DFT results

Formula, Theory, Remark, Result
wurtz-stannite Cu2HgSiS4(010)/rock-salt LiI(111) stack, r2SCAN+rVV10, -, work of separation 0.351 J m⁻²; minimum distance across the interface d_min 2.49 Å; interfacial dipole 0.604 eV
C2/m Hf2Te(001) on P63/mmc Ti(10-10), r2SCAN+rVV10, -, work of separation 2.55 J m⁻²; minimum distance across the interface d_min 2.75 Å; V_CPD -0.573 eV
hexagonal Dy(0001)/tetragonal PdHg(101) stack, r2SCAN+rVV10, -, work of separation 2.95 J m⁻²; minimum distance across the interface d_min 2.67 Å; V_CPD -1.29 eV
perovskite GdScO3(001)/cubic BAs(110) stack, r2SCAN+rVV10, -, work of separation 2.40 J m⁻²; minimum distance across the interface d_min 1.43 Å; interfacial dipole -3.38 eV
cubic YH2(111)/orthorhombic NiSi(011) stack, r2SCAN+rVV10, -, work of separation 2.20 J m⁻²; minimum distance across the interface d_min 1.69 Å; V_CPD -1.94 eV
B2 PrMg(111)/rhombohedral La4Ti3O12(0001) stack, r2SCAN+rVV10, this method failed a lab check: work of separation, work of separation 2.33 J m⁻²
"Pnma AlO2H(100) on F-43m InP(100), fit 2", r2SCAN+rVV10, -, work of separation 0.601 J m⁻²; minimum distance across the interface d_min 2.29 Å; interfacial dipole -0.989 eV
"Fd-3m C(100) on P63mc ZnO(10-10), fit 3", r2SCAN+rVV10, -, work of separation 2.69 J m⁻²; minimum distance across the interface d_min 1.44 Å; interfacial dipole 1.29 eV